DFT results

Task: estimate the rev-vdW-DF2 on r2SCAN+rVV10 geometries result for the reaction Ge-Se + H2O → Ge-OH + H-Se of one molecule with one Ge-Se bond in glassy GeSe<sub>2</sub> (one bond selected for low E<sub>TS</sub>, r = 2.41 Å, CN(attacked Ge) = 4 Se, CN(leaving Se) = 2 Ge, θ(Ge–Se–Ge) = 108°) (remark: barely checked against measurements; a learned potential made the glass; probably about 0.2 eV too low, to judge by coupled cluster on molecules; the highest of 2 saddles).
Answer: transition-state energy (relative to the free gas and the empty glass) 0.20 eV and activation barrier (from the molecule's lowest state beside the bond) 0.56 eV

Task: estimate the DFT-HSE06 result for H_i near the a-Al<sub>2</sub>O<sub>3</sub>/a-Si<sub>3</sub>N<sub>4</sub> interface (distance to interface 2 = 2.3 Å, in a-Si<sub>3</sub>N<sub>4</sub>, CN(N) = 1 at q = +1, CN(Al) = 1 and CN(Si) = 1 at q = -1) (remark: one site in one model; the H stays a proton, with its electrons on the stack's own atoms; this method missed its lab check).
Answer: isotropic Si-29 hyperfine coupling of the atom with the most spin (charge state 0) -362.1 MHz